DFT results

| crystal | case | method | internuclear distance of the scissile Si–Ge bond to the leaving group [Å] | imaginary frequency magnitude [1/cm] |
|---|---|---|---|---|
| second transition state in the aqueous oxidation of the Si-Ge bond of SiH3-GeH3 (a cluster model of SiGe) by H2O2 with F⁻ | 3 further explicit waters, etchant at 1 mol/L, its parts already together, multistep oxidation; at this point: Ge-O forms, Si-Ge breaks, O-O breaks and H transfer | B3LYP-D4/C-PCM | 2.508 | 566 |
| third transition state in the aqueous oxidation of the Si-Ge bond of Si(OH)2-Ge on an edge of a ten-atom cage cut from silicon and capped with H, as on a (100) face, with Si elsewhere (a cluster model of SiGe) by H2O2 | 3 further explicit waters, etchant at 1 mol/L, multistep oxidation; at this point: Ge-O forms, Si-Ge breaks, O-O breaks and 3 H transfers | B3LYP-D4/C-PCM | 2.579 | 361 |